DFT results

Q: What does r²SCAN+rVV10 give for (001)-oriented monoclinic P21/c ZrO2 between two O-ended IrO2(100) electrodes, short-circuited (8 cation planes thick, clamped to the polar phase's lattice, twofold axis a along the polar phase's long axis, rutile IrO2 strained to fit the film, single domain, planes counted from an interface, mean of both sides) (remark: not checked against measurements; an electrode reconstructed)?
A: The mean net Bader charge on the cations of cation layer 1 is 2.64 e, the mean net Bader charge on the cations of cation layer 2 is 2.66 e, the mean net Bader charge on the cations of cation layer 3 is 2.67 e and the mean net Bader charge on the cations of cation layer 4 is 2.67 e.

Task: estimate the r²SCAN+rVV10 result for a short-circuited Cr(001)/PbZr0.5Ti0.5O3(001)/Cr(001) capacitor with a tetragonal P4mm film (17 cation planes thick, ending in (Zr,Ti)O2, ordered alloy, bcc Cr strained to fit the film, abrupt single-domain model, planes counted from the interface that the polarization points away from) (remark: not checked against measurements).
Answer: mean net Bader charge on the cations of cation layer 1 2.32 e, mean net Bader charge on the cations of cation layer 2 1.40 e, mean net Bader charge on the cations of cation layer 3 2.46 e, mean net Bader charge on the cations of cation layer 4 1.40 e, mean net Bader charge on the cations of cation layer 5 2.46 e and mean net Bader charge on the cations of cation layer 6 1.40 e

Q: What does r²SCAN+rVV10 give for a shorted capacitor of wurtzite Al0.67Sc0.33N (0001) between Pt(111) electrodes (8 cation planes thick, ordered alloy with zigzag chains of the rarer cation, fcc Pt strained to fit the film, abrupt single-domain model, polarized from bottom to top, with one N moved from the film's outermost layer into the electrode at the bottom interface, one per 55 Å², neutral cell, planes counted from the interface that the polarization points away from) (remark: not checked against measurements; an electrode reconstructed)?
A: The mean net Bader charge on the cations of cation layer 1 is 2.20 e, the mean net Bader charge on the cations of cation layer 2 is 2.23 e, the mean net Bader charge on the cations of cation layer 3 is 2.23 e, the mean net Bader charge on the cations of cation layer 4 is 2.23 e, the mean net Bader charge on the cations of cation layer 5 is 2.23 e and the mean net Bader charge on the cations of cation layer 6 is 2.23 e.

Q: What does r²SCAN+rVV10 give for FE Hf0.5Zr0.5O2(001) (Pca2_1) between Si-terminated CoSi2(001) plates with no voltage across them (8 cation planes thick, ordered alloy, fluorite-type CoSi2 strained to fit the film, abrupt single-domain model, polarization counted from cubic fluorite, with 1/2 O removed and 1/2 F added for each outermost cation at its top interface, polarized toward the top interface, planes counted from the interface that the polarization points away from) (remark: not checked against measurements; the electrode is strained by up to 5.1%)?
A: The mean net Bader charge on the cations of cation layer 1 is 2.59 e, the mean net Bader charge on the cations of cation layer 2 is 2.67 e, the mean net Bader charge on the cations of cation layer 3 is 2.67 e, the mean net Bader charge on the cations of cation layer 4 is 2.67 e, the mean net Bader charge on the cations of cation layer 5 is 2.67 e and the mean net Bader charge on the cations of cation layer 6 is 2.67 e.

Task: estimate the r²SCAN+rVV10 result for a shorted metal/ferroelectric/metal capacitor with a tetragonal PbTiO3 (001) film (space group P4mm) between a SrO-ended SrRuO3(001) bottom contact and an Ir(001) top contact (17 cation planes thick, ending in TiO2, cubic perovskite SrRuO3 and fcc Ir strained to fit the film, abrupt single-domain model, polarized away from the top interface, reached by spontaneous reversal from the opposite polarity, planes counted from the interface that the polarization points away from) (remark: not checked against measurements).
Answer: mean net Bader charge on the cations of cation layer 1 2.20 e, mean net Bader charge on the cations of cation layer 2 1.44 e, mean net Bader charge on the cations of cation layer 3 2.30 e, mean net Bader charge on the cations of cation layer 4 1.43 e, mean net Bader charge on the cations of cation layer 5 2.30 e and mean net Bader charge on the cations of cation layer 6 1.43 e

Task: estimate the r²SCAN+rVV10 result for a shorted capacitor of polar (Pca21) Hf0.5Zr0.5O2 (001) between W(110) electrodes (8 cation planes thick, ordered alloy, bcc W strained to fit the film, abrupt single-domain model, polarization counted from cubic fluorite, polarized from bottom to top, with one added O atom between cation planes 3 and 4 from the bottom, one per 79 Å², neutral cell, planes counted from the interface that the polarization points away from) (remark: not checked against measurements).
Answer: mean net Bader charge on the cations of cation layer 1 2.45 e, mean net Bader charge on the cations of cation layer 2 2.67 e, mean net Bader charge on the cations of cation layer 3 2.66 e, mean net Bader charge on the cations of cation layer 4 2.67 e, mean net Bader charge on the cations of cation layer 5 2.67 e and mean net Bader charge on the cations of cation layer 6 2.67 e

Q: What does r²SCAN+rVV10 give for a wurtzite AlN(0001) thin film sandwiched between CoAl(110) electrodes under short-circuit conditions (8 cation planes thick, CsCl-type CoAl strained to fit the film, abrupt single-domain model, polarized from bottom to top, with one N vacancy in the outermost layer at the bottom interface, one per 42 Å², neutral cell, planes counted from the interface that the polarization points away from) (remark: not checked against measurements)?
A: The mean net Bader charge on the cations of cation layer 1 is 2.21 e, the mean net Bader charge on the cations of cation layer 2 is 2.40 e, the mean net Bader charge on the cations of cation layer 3 is 2.40 e, the mean net Bader charge on the cations of cation layer 4 is 2.40 e, the mean net Bader charge on the cations of cation layer 5 is 2.40 e and the mean net Bader charge on the cations of cation layer 6 is 2.40 e.

Task: estimate the r²SCAN+rVV10 result for a shorted capacitor of polar (Pca21) Hf0.5Zr0.5O2 (001) between Ti-ended TiN(111) electrodes (8 cation planes thick, ordered alloy, rock-salt TiN strained to fit the film, single domain, polarization counted from cubic fluorite, with Sn in place of all the outermost cations at its top interface, polarized away from the top interface, planes counted from the interface that the polarization points away from) (remark: not checked against measurements; an interface reacted; the film became distorted at an interface).
Answer: mean net Bader charge on the cations of cation layer 1 1.46 e, mean net Bader charge on the cations of cation layer 2 2.67 e, mean net Bader charge on the cations of cation layer 3 2.68 e, mean net Bader charge on the cations of cation layer 4 2.67 e, mean net Bader charge on the cations of cation layer 5 2.67 e and mean net Bader charge on the cations of cation layer 6 2.65 e

Task: estimate the r²SCAN+rVV10 result for a capacitor stack at 0 V (film: wurtzite Al0.75Y0.25N (0001), both electrodes: Hf (0001)) (8 cation monolayers, minority cation along zigzag chains, hcp Hf adapted to the film's in-plane lattice, single domain, plane 1 at the interface opposite the head of P) (remark: not checked against measurements; the electrode is strained by up to 5.0%; an interface reacted).
Answer: mean net Bader charge on the cations of cation layer 1 1.13 e, mean net Bader charge on the cations of cation layer 2 2.26 e, mean net Bader charge on the cations of cation layer 3 2.28 e, mean net Bader charge on the cations of cation layer 4 2.28 e, mean net Bader charge on the cations of cation layer 5 2.28 e and mean net Bader charge on the cations of cation layer 6 2.28 e

Q: What does r²SCAN+rVV10 give for a shorted capacitor of tetragonal (P4mm) BaTiO3 (001) on SrO-ended SrRuO3(001) and under Au(001) (17 cation planes thick, ending in TiO2, cubic perovskite SrRuO3 and fcc Au strained to fit the film, abrupt single-domain model, polarized away from the top interface, reached by spontaneous reversal from the opposite polarity, planes counted from the interface that the polarization points away from) (remark: not checked against measurements)?
A: The mean net Bader charge on the cations of cation layer 1 is 2.24 e, the mean net Bader charge on the cations of cation layer 2 is 1.57 e, the mean net Bader charge on the cations of cation layer 3 is 2.30 e, the mean net Bader charge on the cations of cation layer 4 is 1.56 e, the mean net Bader charge on the cations of cation layer 5 is 2.30 e and the mean net Bader charge on the cations of cation layer 6 is 1.56 e.

Q: What does r²SCAN+rVV10 give for a short-circuited metal-insulator-metal stack (metal: Mo(110), insulator: wurtzite Al0.67Sc0.33N(0001)) (8 cation planes thick, ordered alloy with zigzag chains of the rarer cation, bcc Mo strained to fit the film, abrupt single-domain model, with 1/3 N removed for each outermost cation at its top interface, polarized away from the top interface, planes counted from the interface that the polarization points away from) (remark: not checked against measurements)?
A: The mean net Bader charge on the cations of cation layer 1 is 1.81 e, the mean net Bader charge on the cations of cation layer 2 is 2.22 e, the mean net Bader charge on the cations of cation layer 3 is 2.22 e, the mean net Bader charge on the cations of cation layer 4 is 2.22 e, the mean net Bader charge on the cations of cation layer 5 is 2.22 e and the mean net Bader charge on the cations of cation layer 6 is 2.22 e.

Q: What does r²SCAN+rVV10 give for an MFM capacitor at V = 0 (film: Pca21 ZrO2 (001), both electrodes: Mo (110)) (8 cation planes thick, bcc Mo strained to fit the film, abrupt single-domain model, polarization counted from cubic fluorite, with 1/2 O removed for each outermost cation at its top interface, polarized toward the top interface, planes counted from the interface that the polarization points away from) (remark: not checked against measurements)?
A: The mean net Bader charge on the cations of cation layer 1 is 2.44 e, the mean net Bader charge on the cations of cation layer 2 is 2.68 e, the mean net Bader charge on the cations of cation layer 3 is 2.68 e, the mean net Bader charge on the cations of cation layer 4 is 2.68 e, the mean net Bader charge on the cations of cation layer 5 is 2.68 e and the mean net Bader charge on the cations of cation layer 6 is 2.68 e.